Simulation summary

Task: estimate the PBE result for Hf3NbFe8 (P3m1).
Answer: volume 13.9 Å³/atom

Task: estimate the MACE-MPA-0 (machine-learned potential) result for YBaCuMnO5 (P4mm).
Answer: volume 13.2 Å³/atom